First-principles data

Formula	Space group	System	Theory	Remark	Result	measured
monoclinic GeSi2	No. 8	Si_Ge^{×} center (site 3 of 3), supercell of 36 atoms, under germanium-rich conditions	MACE-MPA-0 (machine-learned potential)	-	formation enthalpy -0.05 eV	-
tetragonal HfCoNiSi2	No. 119	As_Si center, site fraction 1/10	GGA-PBEsol	-	lattice parameter along the a axis 3.699 angstrom; lattice parameter c 9.658 angstrom; ⟨dNN⟩ (dopant site, 5-fold coordination) 2.301 angstrom; volume change per atom 0.745 %	-
Pt2GeSi	Pmn21	(100) surface, 3.6 Å film	GGA-PBEsol	-	workfunction 4.90 eV	-
trigonal MnFeNi (11-20) surface	No. 156	6.1 Å slab	GGA-PBE	doubtful	workfunction 4.45 eV	-
trigonal Ce2ZrS6	No. 164	Ce_Zr^{×} center, simulation box of 36 atoms	GGA-PBEsol	-	avg. 1NN radial relaxation around the defect (+ outward, − inward) 0.099 angstrom; maximum host-atom displacement 0.130 angstrom	-
tetragonal BPS4	No. 82	Ge_B center, site fraction 1/5	GGA-PBE	-	total spin magnetic moment of the cell 1 μ_B; largest single-site spin moment (m_max) 0.165 μ_B	-
rhombohedral ZnTlGaO4	No. 160	Au_Zn center, site fraction 1/4	GGA-PBEsol	-	ΔE_sub 4.40 eV	-
TiMo	-	slab cut parallel to the (001) plane, film thickness ~10 Å, {211}-oriented with respect to the parent cubic axes	GGA-PBE	-	workfunction 3.44 eV	-
monoclinic Si5C4Ge	No. 8	-	GGA-PBEsol	-	DOS near EF (about ±0.4 eV) 0.102 states/eV per atom	-
GdSb	-	slab cut parallel to the (001) plane, ≈9 Å thick, Gd → Lu substitution at the outermost Gd sites	GGA-PBEsol	-	net magnetization 1.17 μB/atom	-
Ta5W3	Im-3m	-	DFT-LDA	-	DOS near EF (about ±0.4 eV) 0.906 states/eV per atom	-
monoclinic NaSbO2 (001) surface	No. 15	10.9 Å slab	TPSS	doubtful: it includes the strain energy of another functional's geometry	surface energy 0.40 J/m2	-
wurtzite ZnSe (10-10) surface	-	13.8 Å slab	GGA-PBEsol	-	EA 4.06 eV	ZnSe (F-43m): electron affinity = 4.09 eV (approximate value)
HfGeN2O	Cc	(010) surface, 12.5 Å film	GGA-PBE	-	ionization energy 4.55 eV	-
trigonal Ti3CN2	No. 164	V_Ti^{×} center (next to 6 N), 24-atom supercell, elemental reference states	DFT-LDA	doubtful: it includes the strain energy of another functional's geometry	formation enthalpy 4.97 eV	-
GeSb2Te4	R3m	sheet, 1 layer	rev-vdW-DF2	doubtful	EA 4.37 eV	-
monoclinic ZrS2 (001) surface	No. 14	9.3 Å slab	GGA-PBEsol	-	surface energy 0.92 J/m2	-
orthorhombic TiVO4	No. 65	O_i^{×} center, simulation box of 24 atoms	DFT-LDA	-	maximum host-atom displacement 0.434 angstrom	-
SnGeHfSiO8	Imm2	-	HSE06 hybrid DFT	doubtful: it includes the strain energy of another functional's geometry	ΔE_mix vs. Imm2 SnGeSi2O8 and Imm2 SnGeHf2O8 40.30 meV per atom	-
tetragonal Li4SrSe2I2	No. 123	V_I^{×} center (4-fold site), simulation box of 36 atoms	mBJ	-	total spin magnetic moment of the cell 1 μ_B; largest single-site spin moment (m_max) 0.023 μ_B	-
hexagonal WSTe	No. 187	W_Te^{×} center (site 2 of 2), simulation box of 36 atoms	r2SCAN+rVV10	-	avg. 1NN radial relaxation around the defect (+ outward, − inward) -0.171 angstrom; maximum host-atom displacement 0.172 angstrom	-
orthorhombic TaNb2Al9	No. 71	V_Al^{×} center (site 4 of 4), 36-atom supercell, elemental reference states	r2SCAN meta-GGA	-	formation enthalpy 2.42 eV	-
orthorhombic Ta4Mo2SiCN4	No. 44	-	GGA-PBE	-	mass density 11.21 g/cm3; average nearest-neighbor distance 2.089 angstrom; lattice parameter along the a axis 5.890 angstrom; b 9.367 angstrom; lattice parameter c 5.433 angstrom; mean C–neighbor distance (5 nearest neighbors) 2.253 angstrom	-
cubic MnS2 (001) surface	No. 205	5.5 Å slab	GGA-PBE	doubtful	DOS near EF (about ±0.2 eV) 0.173 states/eV per atom; spin polarization ratio near the Fermi energy -99.70 %	-